At the r2SCAN meta-GGA level, CaMgPdGa2 (Imm2) shows a Pd 4d orbital occupancy per atom of 9.5, a DOS-weighted average of E − EF over occupied Pd 4d states of -3.31 eV, a Ga 4s orbital occupancy per atom of 1.3, a DOS-weighted average of E − EF over occupied Ga 4s states of -6.28 eV, a Ga 4p orbital occupancy per atom of 2.7 and a DOS-weighted average of E − EF over occupied Ga 4p states of -2.50 eV. At the r2SCAN meta-GGA level, hexagonal Ag3Ca3Sb2As (P-62m, #189) shows a reflectance trough wavelength of 700 nm and a reflectivity at the dip wavelength of 39 %. According to r²SCAN+SOC, Y2MgCo2 (Immm) has a cobalt orbital moment m_orb for the [1 −0.42 0] spin direction of 0.061 μ_B and a Co orbital magnetic moment (spin quantization axis along [340]) of 0.065 μ_B. According to r2SCAN meta-GGA, monoclinic RhY3Ge3 (C2/m, #12) has a mean Bader charge on yttrium atoms of 1.60 e, a mean Bader charge on rhodium atoms of -1.05 e and a mean Bader charge on germanium atoms of -1.25 e. According to r2SCAN meta-GGA, W2C (P-31m) has an imaginary part of the interband dielectric function at 0.5 eV of 110, an imaginary part of the interband dielectric function at 0.75 eV of 67, an imaginary part of the interband dielectric function at 1 eV of 40, an imaginary part of the interband dielectric function at 1.25 eV of 27, an imaginary part of the interband dielectric function at 1.5 eV of 22 and an imaginary part of the interband dielectric function at 2 eV of 19. According to r2SCAN meta-GGA, Cu2AsSe4 (P-42m) has an unscreened free-carrier plasma energy ħω_p of 2.79 eV, an energy of the lowest-lying plasmon of 17.98 eV, a solar absorptance αs (opaque) of 66 %, a visible light transmission (VLT) through a 10 nm film of 60 %, a width of the hyperbolic region of 0.00 eV and an average interband ε₂ between 800 and 2500 nm of 9.9. According to r2SCAN meta-GGA, monoclinic Ni2Co (Pm, #6) has a closest Co–Co contact distance of 2.43 Å, a distance between the nearest cobalt and nickel atoms of 2.45 Å and a closest Ni–Ni contact distance of 2.45 Å. According to r2SCAN meta-GGA, orthorhombic FeMoWB2 (Imm2, #44) has a main component Vzz of the EFG tensor at Fe of 2.40 ×10²¹ V/m², an electric field gradient asymmetry η at the iron nucleus of 0.42, a main component Vzz of the EFG tensor at B of -0.32 ×10²¹ V/m², an electric field gradient asymmetry η at the boron nucleus of 0.63, a B quadrupolar coupling constant CQ (absolute value) of 0.315 MHz and a highest B NQR frequency of 0.168 MHz. According to r2SCAN meta-GGA, tetragonal NaFrH2 (P4/nmm, #129) has a valence-band separation Ev1 − Ev2 of 0.80 eV. At the r²SCAN+U level, orthorhombic Cr3AgO9 (C222_1, #20) shows a formation enthalpy of -1.41 eV per atom. According to r2SCAN meta-GGA, orthorhombic RbIO3 (Pmn2_1, #31) has a valence-band separation Ev1 − Ev2 of 0.71 eV. According to r2SCAN meta-GGA, BiCu7O12 (Im-3) has an electron effective mass mn* (density of states) of 8.9 m_0, a conduction band effective density of states Nc at 300 K of 6.6e+20 cm⁻³, a spacing of the two lowest conduction bands in the spin channel of the CBM of 0.00 eV, an effective hole mass of 1.2 m_0, a valence-band density-of-states effective mass of 2.9 m_0 and a valence-band effective DOS at 300 K of 1.2e+20 cm⁻³.